Calculated properties

Ga₂Mg₂Te₂S₃ [P3̄m1, no. 164] by HSE06 => optical dielectric constant 6.28, refractive index (RI) 2.51, Δn 0.186, reflectance R (hν < E_g) 0.185, clamped-ion polarisability 32.8 Å³ per formula unit
O1-CoO₂ [P3̄m1, no. 164] by r2SCAN+U+rVV10 and HSE06 => centre of the most intense infrared absorption band 602 1/cm, infrared intensity I_IR of the strongest IR-active phonon 2186 km/mol, total intensity of the IR-active modes 2238 km/mol, ω_LO,max 732 1/cm